hybrid DFT (HSE06) run on PbSmInBr₆ (No. 163) (remark: 4f levels left out) finished: computed least direct gap = 3.78 eV
r²SCAN+rVV10 run on BaAg2Se2 (I41/amd) finished: energy above hull = 60 meV/atom, cohesive energy = 3.78 eV/atom, density = 5.89 g/cm³
DFT (r2SCAN) run on NaNbN₂ (No. 166) finished: shear modulus = 103 GPa, Young's modulus = 249 GPa, Poisson ratio = 0.21, density = 5.02 g/cm³, hydrostatic bulk modulus = 133 GPa, universal anisotropy index = 1.6
r²SCAN+rVV10 run on PbZrO3 (R-3) finished: nearest neighbours (Zr–O) = 2.08 Å, nearest neighbours (Pb–O) = 2.30 Å
DFT (r2SCAN) run on TaNb₂B₂ (No. 127) finished: colour CIELAB (L*) = 78, colour CIELAB (a*) = -1, colour CIELAB (b*) = 2, colour CIELAB (C*) = 2
DFT (r2SCAN) run on Zr₈Pt₃Ag (No. 123) finished: colour CIELAB (L*) = 82, colour CIELAB (a*) = 2, colour CIELAB (b*) = 1, colour CIELAB (C*) = 2
r²SCAN+U run on Mn₅OF₁₁ (No. 1) finished: elastic constant (C45) = 1.5 GPa, elastic constant (C46) = -2.6 GPa, elastic constant (C56) = -10.5 GPa
DFT (r2SCAN) run on Tb₃In₅S₁₂ (No. 11) finished: nearest neighbours (In–S) = 2.46 Å, nearest neighbours (Tb–S) = 2.72 Å
r²SCAN+rVV10 run on YInGeS₄ (No. 4) finished: electron effective mass = 0.87 electron masses
DFT (r2SCAN) run on NaTa(BO₃)₂ (No. 148) finished: energy above hull = 20 meV/atom, cohesive energy = 6.58 eV/atom, density = 4.89 g/cm³, formation energy with spin-orbit coupling = -2.735 eV/atom
DFT (r2SCAN) run on HfPdGe (No. 11) finished: formation energy = -0.86 eV per atom
DFT (r2SCAN) run on La₃Os₂O₁₀ (No. 12) finished: magnetic moment = 0.00 μB per atom